DFT results

| Compound | Symmetry | System | Theory | Electron potential energy discontinuity at the fault, positive if higher on the cation-face side [eV] |
|---|---|---|---|---|
| CdSe | P6<sub>3</sub>mc | I1-type BSF on (0001) | HSE06 on r²SCAN geometries | -0.028 |
| ZnS | F-43m | ISF lying in the (111) plane | PBEsol on r²SCAN geometries | 0.016 |
| GaAs | F-43m | coherent (111) twin boundary, rotation-type twin, biaxially compressed by 2% in the fault plane | PBEsol on r²SCAN geometries | -0.008 |
| ZnO | P6<sub>3</sub>mc | I1-type BSF on (0001), normal strain of +3% across the plane (positive = tensile), σ<sub>⊥</sub> held at the resulting value and its work included | HSE06 on r²SCAN geometries | -0.068 |
| InP | P6<sub>3</sub>mc | (0001) lamella of four cubic-stacked layers, upper and lower faces combined | HSE06 on r²SCAN geometries | -0.068 |
| AlSb | F-43m | intrinsic stacking fault on (111), under 2% compressive biaxial strain in the plane | HSE06 on r²SCAN geometries | 0.001 |
| SiC | P6<sub>3</sub>mc | stacking fault denoted (4,2) in Zhdanov's notation, lying in the (0001) plane, 4H polytype, Zhdanov notation read towards the Si face | LDA on r²SCAN geometries | -0.125 |
| GaSb | F-43m | three-layer twin on (111), upper and lower faces combined | LDA on r²SCAN geometries | -0.019 |